{"compound": "CHCHCH on Cu(111)", "method": "rev-vdW-DF2", "remark": "this method missed its lab check", "formation energy relative to CH4(g) and H2(g) [eV]": 4.49}
{"compound": "SiMe3(NMe2) adsorbed on aminated monoclinic HfO2(001), with 3.8 bridging NH2 and 3.8 bridging OH per nm²", "system": "coverage 0.95 per nm², intact", "method": "RPBE-D3//r2SCAN+rVV10", "remark": "not checked against measurements; the surface is metastable, as it has a lower form", "electronic adsorption energy ΔE_ads, exothermic negative [eV]": -0.76}
{"compound": "the gas-phase dissociative electron attachment e⁻ + HfPhCl3 → HfPhCl2 + Cl⁻", "method": "ωB97M-V//ωB97X-D3(BJ)", "remark": "not checked against measurements", "thermochemical threshold at 0 K [eV]": 1.81}
{"compound": "the reaction cyclo[C(O)CCHCH2CCHCHCH2]* + O* → cyclo[C(O)CCHCHCCHCHCH2]* + OH* on Rh(211)", "method": "rev-vdW-DF2", "remark": "not checked against measurements", "reaction energy with each species adsorbed separately [eV]": -0.39}
{"compound": "zinc-blende gallium(III) arsenide", "system": "complex of interstitial hydrogen and an oxygen substitutional on arsenic, charge +2, atom: Ga with 1 O at 2.05 Å and 3 As at 2.42 to 2.50 Å, 2.1 Å from the defect", "method": "HSE06 ΔSCF on r2SCAN geometries", "remark": "such values missed their lab check, which had only other elements; one k-point can split like atoms by about 0.3 eV", "ΔBE(Ga 2p) vs. defect-free bulk [eV]": 0.91}
{"compound": "FeI3⁻(g) → FeI2⁻(g) + I(g)", "method": "ωB97M-V//ωB97X-D3(BJ)", "remark": "not checked against measurements; unsure, as CCSD(T) disagrees", "fragmentation energy at 0 K [eV]": 2.88}
{"compound": "am-InGaZnO4 with a surface OH concentration of 6.9 per nm²", "system": "Sn atom (bonded to 4 N, and to O of the surface) of intact adsorbed Sn(NMe2)4, adsorption density 0.86 nm⁻²", "method": "PBEsol ΔSCF on r2SCAN+rVV10 geometries", "remark": "its lab check passed, but had no case like this; one small patch, and a learned potential made the glass; the surface is metastable, as it has a lower form; its calibration, in a metal, may not carry over; at best metastable, as a reacted form is lower", "Sn 3d5/2 BE (vs. E_vac of the adsorbate-free surface, one-point calibration to experiment) [eV]": 491.54}
{"compound": "an adlayer of NH3 on Ni(111)", "system": "0.85 nm² cell", "method": "harmonic free energies on RPBE//rev-vdW-DF2", "remark": "not checked against measurements; rough, and ignores reactions", "θeq(200 °C, 10 Pa NH3) [per nm²]": 0.0, "θeq(300 °C, 10 Pa NH3) [per nm²]": 0.0, "θeq(400 °C, 10 Pa NH3) [per nm²]": 0.0}